Computed values

According to HSE06 (partly with r²SCAN force constants) + T-matrix and Boltzmann transport, V_Si in 4H-SiC (polytype 4H, site Si_h, q = +2, carrier scattering excluded, direction-averaged) (remark: the same calculation in r2SCAN missed its lab check on dopants that give free carriers; the defect's scattering is probably a little low; the change in the bonds probably reaches beyond the atoms calculated; from a small supercell, whose images affect the defect strongly; a lower structure may have been missed; this charge state may not be the stable one) has a κL at 300 K with 1 × 10¹⁷ defects/cm³ of 469 W/(m·K), a κ_lat(300 K) at a defect concentration of 1×10¹⁸ cm⁻³ of 446 W/(m·K), a phonon thermal conductivity at 300 K and a defect density of 1 × 10¹⁹ cm⁻³ of 321 W/(m·K) and a kph (300 K, defect conc. 1e20 cm⁻³) of 135 W/(m·K).